Computed values

| Formula | Symmetry | System | Method | Remark | Net magnetic moment [μB per atom] | lab value |
|---|---|---|---|---|---|---|
| tetragonal Co3Fe8MnPd4 | P4mm, no. 99 | - | PBEsol | - | 1.76 | - |
| MnBi2O6 | P-31m | - | WC | not the ground state | 0.30 | - |
| tetragonal CCrFe2Sn | P4/mmm, no. 123 | - | rVV10 | - | 0.76 | - |
| trigonal CrNaS2 | P-3m1, no. 164 | on the lattice of NaRhS2 | revTPSS | - | 0.75 | - |
| tetragonal MnPb4Se2Te3 | I4mm, no. 107 | +2.4% biaxial strain in the (001) plane | r2SCAN | not the ground state | 0.50 | - |
| orthorhombic Co3Ga2Ni3 | Pmmm, no. 47 | +1.2% biaxial strain in the (001) plane | TASK | - | 0.71 | - |
| monoclinic CrLiO2 | C2/m, no. 12 | -1.5% biaxial strain in the (001) plane | PBEsol | - | 0.00 | - |
| monoclinic NiO8Ta3 | Cm, no. 8 | - | r2SCAN | - | 0.17 | - |
| monoclinic Mo2PtSe8V | P2/m, no. 10 | - | rev-vdW-DF2 | - | 0.10 | - |
| rhombohedral BiFeO3 | R3c | +2% biaxial strain in the (11-20) plane, other dimensions held | mTASK | - | 0.00 | BiFeO3 (perovskite): saturation moment per atom 0.01 μB (in a saturating field, 5 K, weak ferromagnetism of canted antiferromagnet, epitaxial film, SQUID magnetometry) |
| monoclinic Ir7Ni3 | C2/m, no. 12 | +2.25% biaxial strain in the (001) plane | BEEF-vdW | - | 0.24 | - |
| tetragonal Bi2Fe | I4/mcm, no. 140 | spins up-down-up-down | rev-vdW-DF2 | - | 0.00 | - |
| tetragonal AuMn3N | P-4m2, no. 115 | +3% biaxial strain in the (110) plane | PBEsol | - | 0.00 | - |
| rhombohedral BaH6V | R-3, no. 148 | - | HSE06 | - | 0.12 | - |
| tetragonal AuCo4Sn5 | P4/mmm, no. 123 | - | BEEF-vdW | - | 0.24 | - |
| tetragonal NaO2Tb | I41/amd, no. 141 | - | r2SCAN | - | 1.50 | - |
| orthorhombic Au5Cr3 | Cmmm, no. 65 | - | optB88-vdW | not the ground state | 1.58 | - |
| trigonal Co3Pd2Pt3 | P3m1, no. 156 | - | HSE12s | - | 0.97 | - |
| rhombohedral BiF6Mo | R-3, no. 148 | - | r2SCAN | - | 0.38 | - |
| trigonal Ni4PtRh5 | P3m1, no. 156 | -3.6% uniaxial strain along [0001] | HSE06 | doubtful: the cells may be in different spin or electronic states, so their differences needn't come from the stated change | 1.03 | - |
| trigonal CMn3N2Ti9 | P-3m1, no. 164 | - | PBEsol | - | 0.48 | - |
| tetragonal Al2CoFeMn2Pt2 | P-4m2, no. 115 | - | PBEsol | - | 1.13 | - |
| WPt2Co | Cmcm | at 4 GPa | LDA | - | 0.06 | - |
| Fe3Ge | Pm-3m | +1% biaxial strain in the (001) plane | r2SCAN | - | 1.96 | unstrained Fe3Ge (cubic, Pm-3m): saturation moment per atom 1.65 μB |
| Cs2MnI6 | Fm-3m | - | vdW-DF2 | - | 0.35 | - |
| cubic CCo3Rh | Pm-3m, no. 221 | - | LDA | - | 0.86 | - |
| trigonal S4Te4VW3 | P3m1, no. 156 | - | PBEsol | - | 0.05 | - |
| tetragonal Fe7Pd | I4/mmm, no. 139 | - | HSE06 | doubtful: it relaxed to a cell whose proportions differ from the given one's by over 8% | 2.77 | - |
| rhombohedral Ag2Br6Mo | R-3, no. 148 | -0.5% uniaxial strain along [11-20] | LDA | - | 0.22 | - |
| tetragonal FeTa2W | P4/mmm, no. 123 | spins alternating (100) planes | r2SCAN | - | 0.00 | - |
| cubic Br6Rb2U | Fm-3m, no. 225 | +1.5% biaxial strain in the (001) plane | PBEsol+SOC | - | 0.18 | - |
| monoclinic Bi3Cd2MnS6 | C2/m, no. 12 | on the lattice of MnCo2Bi3S6 | HSE06 | - | 0.25 | - |